DFT results

Compound; System; Functional; Remark; Result
clean TiN(100); "reaction GaMe3 → GaMe2* + Me* (GaMe3 = trimethylgallium) at a full inhibitor layer of aniline (bound by aniline → C6H6N* + ½ H2; 4.5 per nm²), less one molecule per cell,, 1.78 nm² supercell, gas pressure 10 Pa"; transition-state theory on r2SCAN+rVV10; "not checked against measurements; from a constrained structure, not a true saddle; the product can fall back, so it assumes a further step that takes 1 s; with estimated vibrations"; "log10 of the net turnover frequency in s⁻¹ at 150 °C, neglecting competing reactions -8.6; log10 of the net turnover frequency in s⁻¹ at 250 °C, neglecting competing reactions -9.9; log10 of the net turnover frequency in s⁻¹ at 350 °C, neglecting competing reactions -10.7"
clean Mo(110) surface; reaction Ru(cymene)(chd) → Ru(chd)* + cymene* (Ru(cymene)(chd) = (1,3-cyclohexadiene)(p-cymene)ruthenium), 1.12 nm² supercell, gas pressure 10 Pa; transition-state theory on optB88-vdW//r2SCAN+rVV10; "r2SCAN+rVV10 missed its lab check on sticking probabilities; a higher saddle may lie on the way; crowded by its periodic images; the adsorbed molecule has a nearly broken bond; with estimated vibrations"; lg(k/s⁻¹) for the reaction starting from the adsorbed state, 250 °C -6.8
NH2- and H-passivated Si(100)-(2×1) with one of each on every dimer and the NH2 groups lined up on a single side of the row; "tetrakis(dimethylamido)hafnium adsorbed on a full inhibitor layer of butanethiol (bound by BuSH + NH2* → C4H9S* + NH3; 3.4 per nm²), less one molecule per cell,, 1.18 nm² surface unit cell"; HSE06-D3(BJ)//r2SCAN+rVV10; not checked against measurements; energy of molecular adsorption, with negative values meaning bound -0.87 eV
methylated amorphous SiO2 with 2.8 Si-CH3/nm² and 1.4 OH/nm² (model of SiOCH); "reaction PhPO3H2 → C6H6O3P* + H* (by O-H scission, opening one of the surface's Si-O bonds; PhPO3H2 = phenylphosphonic acid), 1.45 nm² supercell, gas pressure 10 Pa"; transition-state theory on HSE06-D3(BJ)//r2SCAN+rVV10; "r2SCAN+rVV10 missed its lab check on sticking probabilities; a lower path may exist; one patch of a glass that a learned potential made; the slab may have a lower form; with estimated vibrations"; lg(k/s⁻¹) for the reaction starting from the adsorbed state, 250 °C -5.3
clean W(110) surface; "MoO2Cl2 adsorbed on a full inhibitor layer of butanethiol (bound by BuSH → C4H9S* + ½ H2; 6.1 per nm²), less one molecule per cell,, 1.48 nm² surface unit cell"; r2SCAN+rVV10; "it binds more strongly between the inhibitors; the adsorbed precursor is ionized, so this holds only at about one per cell; the reference layer relaxed to a lower form"; "shortest Mo–H distance between the molecule and an inhibitor (Mo in the molecule, H in the inhibitor) 2.89 angstrom; Δz of the precursor's Mo from the undisturbed layer's top heavy atom, positive above it 0.7 angstrom; net Bader charge of the adsorbed molecule -0.58 e"
wurtzite-structure (B4) CoO(0001) with 5.7 bridging OH per nm², standing in for the native oxide of cobalt; "reaction [C4H9S]* + HfCl4 → Cl* + [C4H9S]HfCl3 at a full inhibitor layer of butanethiol (bound by BuSH + OH* → C4H9S* + H2O; 5.7 per nm²), less one molecule per cell,, 1.40 nm² supercell, gas pressure 10 Pa"; transition-state theory on optB88-vdW//r2SCAN+rVV10; "not checked against measurements; from a constrained structure, not a true saddle; the constraint may raise the top; the products lie above the transition state; this method nearly closes the oxide's gap; with estimated vibrations"; log10 of the net turnover frequency in s⁻¹ at 350 °C, neglecting competing reactions -5.5
OH-terminated amorphous HfO2 (6.7 OH nm⁻²); reaction Ru(acac)3 → Ru(acac)2* + acac* (Ru(acac)3 = tris(acetylacetonato)ruthenium), 2.39 nm² surface unit cell; HSE06-D3(BJ)//r2SCAN+rVV10; "not checked against measurements; one patch of a glass that a learned potential made"; reaction energy from the separated reactants to the adsorbed products -1.02 eV
MoO2(acac)2-exposed amorphous Ta2O5 (4.7 OH·nm⁻²) carrying O-MoO2(acac)* from reaction with O-H*, with Hacac released; H2 adsorbed, 1.27 nm² surface unit cell; transition-state theory on rev-vdW-DF2//r2SCAN+rVV10; "not checked against measurements; one patch of a glass that a learned potential made; the precursor's own reaction is doubtful; the reference surface relaxed to a lower form; the slab has a lower form"; base-10 logarithm of the rate constant for desorption of the intact molecule in s⁻¹ at 450 °C 13.1
clean Ru(0001) surface; "reaction [C4H11O3Si]* + HfCl4 → Cl* + [C4H11O3Si]HfCl3* at a full inhibitor layer of butyltrihydroxysilane (bound by Si(nBu)(OH)3 → SiC4H11O3* + ½ H2; 5.1 per nm²), less one molecule per cell,, 1.57 nm² surface unit cell"; r2SCAN+rVV10; the reference layer relaxed to a lower form; "partial charge of the reacting Ru atom at the transition state from Bader analysis 0.02 e; partial charge of the reacting O atom at the transition state from Bader analysis -1.57 e; partial charge of the reacting Hf atom at the transition state from Bader analysis 2.50 e; partial charge of the reacting Cl atom at the transition state from Bader analysis -0.64 e"
amorphous Si3N4, surface groups: 4.3 NH2/nm² + 4.3 NH/nm²; "reaction N-H* + Hf(NMe2)4 → N-Hf(NMe2)3* + HNMe2 (Hf(NMe2)4 = tetrakis(dimethylamido)hafnium) at a full inhibitor layer of phenol (bound by phenol → C6H5O* + H*; 1.7 per nm²), 1.16 nm² supercell, gas pressure 10 Pa"; transition-state theory on ωB97M-V//r2SCAN+rVV10; "not checked against measurements; its edge-sharing tetrahedra may be unusually reactive; one patch of a glass that a learned potential made; the slab has a lower form; with estimated vibrations"; "log10 of the net turnover frequency in s⁻¹ at 150 °C, neglecting competing reactions -1.4; log10 of the net turnover frequency in s⁻¹ at 250 °C, neglecting competing reactions -2.0; log10 of the net turnover frequency in s⁻¹ at 350 °C, neglecting competing reactions -2.5"
amorphous MoO3 with 4.1 OH per nm² (a model of molybdenum's native oxide), carrying the product of Ru(PhEt)(Et-chd) → Ru(PhEt)* + Et-chd; reaction Ru(PhEt)* + H2 → RuH(PhEt·H)*, 1.46 nm² surface unit cell; optB88-vdW//r2SCAN+rVV10; "not checked against measurements; a lower path may exist; an approximate top, which may be no true saddle; one patch of a glass that a learned potential made; the precursor's own reaction is doubtful"; E_TS relative to the separated reactants 0.97 eV
clean Cu(111) surface; "reaction C7H5O2* → C7H5O* + O* at a full inhibitor layer of benzoic acid (bound by PhCOOH → C7H5O2* + ½ H2; 5.4 per nm²), 1.48 nm² surface unit cell"; rev-vdW-DF2//r2SCAN+rVV10; "r2SCAN+rVV10 missed its lab check on layers' densities and losses; other bonds change too"; activation barrier 2.35 eV